Computed values

r2SCAN+rVV10 gives a free-standing ZrO₂ slab (parent phase: tetragonal P42/nmc, orientation: (110), cation layers: 6) (indexed on a 3.6 × 3.6 × 5.2 Å cell, with 1 NH3 taken up on each face per 26 Å² cell) (remark: not checked against measurements; it may have no barrier to the lower form; sensitive to the arrangement of H; only metastable) a size of the vacuum-level shift from one face to the other of 0.05 eV and a ΔIP vs. bare film (bulk VBM reference, mean of both surfaces) of -1.39 eV.
rev-vdW-DF2 gives AlH2(iPr-amd) adsorbed on Al/Ni-terminated NiAl(110) (iPr-amd: N,N'-diisopropylacetamidinate) (remark: this method missed its lab check on binding energies) a free energy of adsorption with harmonic vibrational contributions at 200 °C and 10 Pa of -0.86 eV, a free energy of adsorption with harmonic vibrational contributions at 300 °C and 10 Pa of -0.57 eV and a free energy of adsorption with harmonic vibrational contributions at 400 °C and 10 Pa of -0.29 eV.
HSE06 on r2SCAN+rVV10 geometries predicts that t-HfO₂ (space group P42/nmc) co-doped with 12.5% La and 6.25% Ge on cation sites plus 3.12% compensating V_O per O site (stress-free, one quasi-random Hf26La4Ge2O62 cell) (remark: not checked against measurements; the tetragonal cell is distorted, and is tetragonal only on average) has a calculated energy gap (counting any defect levels) of 5.70 eV.
r2SCAN+rVV10 gives tetragonal (P42/nmc) Hf0.5Zr0.5O2 with Ge on 6.25% of the cation sites (clamped to the polar phase's (111) plane at +1% biaxial strain, in its own lowest orientation, one quasi-random Hf15Zr15Ge2O64 cell) (remark: the tetragonal cell is distorted, and is tetragonal only on average) a crystal density of 8.080 g/cm^3 and an effective frequency of the polar phonons of 234 1/cm.
rev-vdW-DF2 predicts that an ordered monolayer of the phosphonic acid C12H27O3P (R-PO(OH)2 → RPO3H* + H*, R = dodecyl, H* on a surface anion) on bare rutile TiO2(110) (remark: this kind of calculation missed its lab check; sensitive to the slab's thickness; at one density or more, not every molecule is bonded to the surface; at one density or more, protons moved, so the layer isn't quite the equation's product) has a grafting density giving the lowest per-molecule energy (of 2.61, 3.49 and 5.23) of 2.61 molecules/nm².
DD-r2SCAN predicts that a P–H defect pair (P_Si–Hᵢ) in 4H-SiC (on the hexagonal site of Si, net spin 0 μB at charge +2 and 1 μB at charge +1, in a metastable form at charge +2) (remark: one charge is never the lowest (negative U); the pair isn't bound at some charges; one vibration describes it poorly; from an extrapolated curve; such barriers missed their lab check, and real ones can be far lower) has a nonradiative electron capture barrier in the Marcus approximation, charge state +2 before capture of 0.01 eV and an E_b (Marcus), hole capture, q = +1 of 0.00 eV.
LAK on r2SCAN geometries predicts that an O atom (bonded to 2 In and 2 Ga at 1.84 to 2.61 Å) in amorphous mixed oxide of indium, gallium and zinc in the atomic proportions 1:3:2 (defect-free, quenched sample 1) (remark: such values missed their lab check; a learned potential made the glass) has a nuclear quadrupole coupling constant C_Q of ¹⁷O of 5.21 MHz.
ωB97M-V//r2SCAN+rVV10 predicts that the reaction O-H* + MoO2Cl2 → O-MoO2Cl* + HCl at a full inhibitor layer of (dimethylamino)trimethylsilane (bound by SiMe3(NMe2) + H* → SiC3H9* + C2H7N; 2.8 per nm²), less one molecule per cell, on amorphous SiO₂ with 4.1 OH/nm² (1.45 nm² cell) (remark: not checked against measurements; one patch of a glass that a learned potential made; the slab has a lower form) has an apparent barrier (transition state vs. separated reactants) of 0.36 eV, an activation barrier from the adsorbed state of 0.87 eV, a ΔE_rxn (separated reactants → adsorbed products) of -0.16 eV and an E(separated products) − E(separated reactants) of 0.12 eV.
RPBE//r2SCAN+rVV10 gives the reaction Y* + 3 F* + HNMe2(g) → Y vacancy + YF2(NMe2)(g) + HF(g) at a top Y atom (originally bonded to 8 F) on YF₃(010) surface (1.66 nm² cell) (remark: r2SCAN+rVV10 missed its lab check on which materials etch) an overall reaction energy per removed atom of 4.91 eV.
B3LYP-D4/C-PCM with no outer waters predicts that aqueous [WF6(OH)]⁻ (capped octahedral, singlet) has a largest harmonic wavenumber of 3740 1/cm.
RPBE predicts that F at the metal/ceramic-type coincidence boundary joining Ir(111) to the Si-terminated (111) face of 3C-SiC (one solute atom per 0.77 nm², matched at 4:3 surface cells, rotated by 30°, SiC strained by 1.9% and 1.9%) (remark: not checked against measurements; an idealized interface, with no sites tried inside the SiC) has an E_seg,min (from a bulk Ir substitutional site, negative if bound) of -2.48 eV.
RPBE//rev-vdW-DF2 predicts that the reaction Mo(C6H6)2* → Mo(cyclo[CCHCHCHCHCH])(C6H6)* + H* on Mo(110) precovered with 1.1 C6H6 per nm² (1.75 nm² cell) has a ΔΔE_TS (covered − clean, each vs. gas phase) of 0.50 eV.
PBE0-D3(BJ)/SMD//B3LYP-D4 with no outer waters and a literature proton hydration energy predicts that the aqueous equilibrium C2HF3O2 ⇌ C2F3O2⁻ + H⁺ (ligand, in any protonation state: trifluoroacetate) (remark: the same calculation in ωB97M-V/SMD missed its lab check; the method's mean absolute error on like measurements is 3.8 log units) has an acidity constant pK_a at 25 °C of -0.5.
harmonic transition-state theory on optB88-vdW//rev-vdW-DF2 gives the reaction TiF(a) → Ti(a) + F(a) on Ti₅Si₃(0001) with a mixed Si/Ti termination (remark: the same calculation in rev-vdW-DF2 missed its lab check on barriers) a log₁₀ of the forward rate constant k_f (s⁻¹) at 200 °C of 5.1, a log₁₀ of the forward rate constant k_f (s⁻¹) at 300 °C of 6.4 and a log₁₀ of the forward rate constant k_f (s⁻¹) at 400 °C of 7.4.
ωB97M-V/SMD//B3LYP-D4 gives the Si-O bond-breaking step in wet etching of low-k OSG (modeled by the Si(CH₃)₃-OSiH₃ cluster) by HF plus H₃O⁺ in water (3 further explicit waters, etchant at 1 mol/L, its parts already together, direct path with no adduct) (remark: this method missed its lab check) a G(reactant complex) − G(separated reactants) at 25 °C of 24.1 kJ mol⁻¹, a free energy of activation for Si–F bond formation with Si–O bond cleavage and 3 hydrogen transfers at 25 °C, measured from the isolated reactants of 79.5 kJ mol⁻¹ and a relative Gibbs energy of the post-reaction complex (25 °C, separated reactants as zero) of 9.5 kJ mol⁻¹.
r2SCAN+rVV10 gives an N atom (bonded to 2 C and Ta; accepting an H bond from O; one of 2 alike) of intact adsorbed Ta(NMe2)5 on amorphous InGaZnO₄ with 6.9 OH groups/nm² (coverage 0.86 per nm²) (remark: one small patch, and a learned potential made the glass; the surface is metastable, as it has a lower form; at best metastable, as a reacted form is lower) a min. N-C bond distance of 1.46 angstrom, a max. N-C bond distance of 1.47 angstrom, a bond length d(N-Ta) of 2.07 angstrom, a H-bond distance as acceptor, measured to the H on the donor O of 1.98 angstrom and a height above the topmost non-hydrogen atom of the adsorbate-free surface of 1.4 angstrom.
LC-ωPBE-D3(BJ)/SMD//B3LYP-D4 predicts that the aqueous cleavage of the Si-Cl bond of Si(OH)3-Cl by HF (3 further explicit waters, etchant at 1 mol/L, direct path with no adduct) (remark: this method missed its lab check) has a maximum Gibbs energy rise from the reactants or any minimum to a later transition state at 25 °C of 49.9 kJ mol⁻¹ and a log10 of the reaction rate per bond in 1/s from the Eyring equation at 25 °C with 1 M etchant of 4.1.
r2SCAN on HSE06 geometries predicts that a Ga-for-Hf substitution (GaHf) in ordered Hf₀.₅Zr₀.₅O₂ in Pc (polar orthorhombic phase, Hf and Zr in alternate (001) planes, charge -2, spin 1/2, about C1 symmetry, nucleus: O with 2 Zr at 2.06 to 2.16 Å and 1 Hf at 2.09 Å, 2.67 Å from the atom with the most spin) (remark: this charge is never the stable one; in a test radical the isotropic part was over 25% off the all-electron value) has a ¹⁷O isotropic hyperfine coupling constant of -37.2 MHz and a ¹⁷O anisotropic HFCC A_aniso (A∥ = A_iso + 2A_aniso) of -3.63 MHz.
harmonic transition-state theory on r2SCAN+rVV10//rev-vdW-DF2 predicts that breakdown of CCHCH₂CCCHCHC already adsorbed on iridium (111) into CCH₂CHC* and CCHCHC* (remark: the same calculation in rev-vdW-DF2 missed its lab check on barriers) has a log₁₀ of the forward rate constant k_f (s⁻¹) at 200 °C of -2.9, a log₁₀ of the forward rate constant k_f (s⁻¹) at 300 °C of -0.1, a log₁₀ of the forward rate constant k_f (s⁻¹) at 400 °C of 1.9 and a log10 of the reverse rate constant in s⁻¹ at 300 °C, per site at unit coverages of -2.4.
harmonic transition-state theory on rev-vdW-DF2 predicts that SiFI₂* -> SiI₂* + F* on IrSi(011) with Si termination, in the b < a < c setting (remark: this method missed its lab check on barriers) has a log₁₀ of the forward rate constant k_f (s⁻¹) at 200 °C of 8.3, a log₁₀ of the forward rate constant k_f (s⁻¹) at 300 °C of 9.1, a log₁₀ of the forward rate constant k_f (s⁻¹) at 400 °C of 9.6 and a log10 of the reverse rate constant in s⁻¹ at 300 °C, per site at unit coverages of 3.9.
transition-state theory with Eckart tunneling on r2SCAN-D4//ωB97X-D3(BJ) gives the gas-phase conversion of Ga(C₂H₅)₃ to Ga(C₂H₅)₂(CH₃O) via protonolysis by CH₃OH with release of C₂H₆ (remark: the same calculation in ωB97M-V missed its lab check on rates) a log10 of the high-pressure-limit rate constant (cm³ molecule⁻¹ s⁻¹) at 100 °C of -16.4, a log10 of the high-pressure-limit rate constant (cm³ molecule⁻¹ s⁻¹) at 200 °C of -16.1, a log10 of the high-pressure-limit rate constant (cm³ molecule⁻¹ s⁻¹) at 300 °C of -15.8 and a log10 of the high-pressure-limit rate constant (cm³ molecule⁻¹ s⁻¹) at 400 °C of -15.5.
harmonic transition-state theory on r2SCAN+rVV10//rev-vdW-DF2 predicts that N₂H₄* decomposition to 2 NH₂* on the acetylacetonate-covered Rh(111) surface (1.9 ligands/nm²) (1.57 nm² cell, acac: acetylacetonate) (remark: the same calculation in rev-vdW-DF2 missed its lab check on clean surfaces' barriers; the slab's lower magnetic state isn't used) has a log₁₀ of the forward rate constant k_f (s⁻¹) at 200 °C of 5.8, a log₁₀ of the forward rate constant k_f (s⁻¹) at 300 °C of 7.2, a log₁₀ of the forward rate constant k_f (s⁻¹) at 400 °C of 8.2 and a log10 of the reverse rate constant in s⁻¹ at 300 °C, per site at unit coverages of -1.8.
a collision-limit estimate on PBE0-D3(BJ) gives the gas-phase reaction BF3(NMe3) → BF3 + NMe3 (remark: not checked against measurements) a log10 of an upper bound on the high-pressure rate constant in s⁻¹ at 200 °C of 6.3, a log10 of an upper bound on the high-pressure rate constant in s⁻¹ at 300 °C of 8.4 and a log10 of an upper bound on the high-pressure rate constant in s⁻¹ at 400 °C of 9.9.
r2SCAN + T-matrix and Boltzmann transport gives Co at a substitutional site (CoSi) in diamond cubic Si in Fd3̄m (charge +1, no free-carrier scattering) (remark: this method missed its lab check on dopants that give free carriers) a critical defect concentration for a 10% drop in κ_L at 300 K of 7.6e+18 cm^-3 and a critical defect concentration for a 50% drop in κ_L at 300 K of 1.4e+20 cm^-3.